Calculated properties

* gas-phase dissociation ZrCl3(OiPr) → ZrCl3 + OiPr: B2GP-PLYP-D3(BJ)//ωB97X-D3(BJ) (remark: not checked against measurements) bond dissociation energy at 0 K 5.26 eV
* clean 2×1-reconstructed Si(001) surface with one Ga atom at the nearest like surface site to which the reaction site is not bonded, reaction GeH4(g) → GeH3* + H* (dissociative adsorption) at the two atoms of one dimer (bare Si and bare Si), 2.36 nm² cell: r²SCAN+rVV10 R(Ge-Si) in the transition-state geometry, new bond 2.99 Å, R(H-Si) in the transition-state geometry, new bond 1.60 Å, R(Ge-H) in the transition-state geometry, bond broken 1.80 Å, lower bound on the imaginary vibrational wavenumber of the transition state 235 1/cm
* tetramethylethylenediamine adsorbed on hydroxylated α-Al2O3(0001), with 15.3 bridging OH per nm², coverage 0.73 per nm², intact: HSE06-D3//r²SCAN+rVV10 (remark: not checked against measurements) adsorption energy (negative if bound) -1.24 eV
* the reaction SiH2* → SiH* + H* on Mo/Si-terminated tetragonal MoSi2(110): optB88-vdW//rev-vdW-DF2 (remark: not checked against measurements) reaction energy for separately adsorbed reactants and products 0.07 eV